First-principles data

beta-Si3N4, Al(Si)–H(i) complex, charge -1, spin 1/2, about Cs symmetry, nucleus: N with 3 Si at 1.73 to 1.75 Å, 2.46 Å from the atom with the most spin
functional: PBEsol on HSE06 geometries
remark: this charge is never the stable one
¹⁴N isotropic hyperfine coupling constant: 3.64 MHz
¹⁴N anisotropic hyperfine constant b (A∥ = a + 2b): 2.71 MHz
C_Q(¹⁴N): -2.12 MHz
Voronoi spin population of the atom: 0.047 electrons

wurtzite GaN [P63mc], Mg on Ga's site next to a vacancy of Ga, charge -1, spin 3/2, about C1 symmetry, nucleus: N with 3 Ga at 1.93 to 1.94 Å, 3.6 Å from the atom with the most spin
functional: PBEsol on HSE06 geometries
¹⁴N isotropic hyperfine coupling constant: 7.86 MHz
¹⁴N anisotropic hyperfine constant b (A∥ = a + 2b): 9.68 MHz
C_Q(¹⁴N): 2.46 MHz
Voronoi spin population of the atom: 0.651 electrons